DD-RSH-CAM run on 4H-SiC [P6_3mc], O atom occupying a C lattice site, at the 2b Wyckoff position with 4 Si nearest neighbours, average distance 1.88 Å finished: zero-phonon line energy E_ZPL for capture of a hole by the defect with charge +1 = 2.18 eV, relaxation energy E_rel (hole capture, initial charge +1) = 0.47 eV, average vibrational quantum for hole capture by a center of charge +1 = 72 meV, lower limit of the Huang-Rhys parameter for hole capture at q = +1 = 6.6, classical activation energy for non-radiative capture of a hole by the defect with charge +1 = 1.53 eV, vertical emission energy for radiative hole capture by the +1 state = 1.71 eV
DD-RSH-CAM run on cassiterite (SnO2), Ag atom occupying a Sn lattice site finished: ZPL energy for electron capture by the 0 charge state = 2.29 eV, Franck–Condon relaxation energy on electron trapping by the 0 charge state = 1.02 eV, mean energy of the phonons coupled to electron capture by a center of charge 0 = 76 meV, Huang–Rhys factor (lower bound) for electron capture in the 0 charge state = 13.4, classical barrier for nonradiative electron capture in the 0 charge state = 0.40 eV, luminescence peak if a centre of charge 0 captures an electron radiatively = 1.27 eV
DD-RSH-CAM run on ordered In0.125Al0.875N [Cm], Cr interstitial defect, alloy with an ordered atomic arrangement (remark: a lower state may be missing; this method missed its lab check on levels) finished: ZPL energy for electron capture by the +3 charge state = 3.11 eV, Franck–Condon relaxation energy on electron trapping by the +3 charge state = 1.11 eV, mean energy of the phonons coupled to electron capture by a center of charge +3 = 75 meV, Huang–Rhys factor (lower bound) for electron capture in the +3 charge state = 14.7, classical barrier for nonradiative electron capture in the +3 charge state = 0.91 eV, luminescence peak if a centre of charge +3 captures an electron radiatively = 2.00 eV
r2SCAN with HSE06 band edges run on t-HfO2, C interstitial defect (remark: a lower state may be missing) finished: zero-phonon line energy E_ZPL for capture of a hole by the defect with charge 0 = 3.69 eV, relaxation energy E_rel (hole capture, initial charge 0) = 1.35 eV, average vibrational quantum for hole capture by a center of charge 0 = 69 meV, classical activation energy for non-radiative capture of a hole by the defect with charge 0 = 1.00 eV, luminescence band width at 300 K for capture of a hole by the defect with charge 0 = 0.77 eV
r2SCAN with HSE06 band edges run on c-BN, C interstitial defect (remark: a lower state may be missing) finished: ZPL energy for electron capture by the +1 charge state = 3.15 eV, Franck–Condon relaxation energy on electron trapping by the +1 charge state = 0.59 eV, mean energy of the phonons coupled to electron capture by a center of charge +1 = 140 meV, Huang–Rhys factor (lower bound) for electron capture in the +1 charge state = 4.2, classical barrier for nonradiative electron capture in the +1 charge state = 2.77 eV, free-to-bound emission linewidth at 300 K (electron capture in charge state +1) = 0.68 eV
DFT-HSE06 run on ZrO2 [Pca21], F on O's site, on the 4a site with 3 Zr + 1 O neighbours at a mean 2.23 Å (remark: this method missed its lab check on levels) finished: zero-phonon line energy E_ZPL for capture of a hole by the defect with charge 0 = 5.14 eV, relaxation energy E_rel (hole capture, initial charge 0) = 0.99 eV, average vibrational quantum for hole capture by a center of charge 0 = 65 meV, lower limit of the Huang-Rhys parameter for hole capture at q = 0 = 15.2, classical activation energy for non-radiative capture of a hole by the defect with charge 0 = 4.37 eV, vertical emission energy for radiative hole capture by the 0 state = 4.15 eV